Q: What does PBEsol give for iron distannide in #70 (spins alternating (001) planes)?
A: The calculated band gap is 0.00 eV.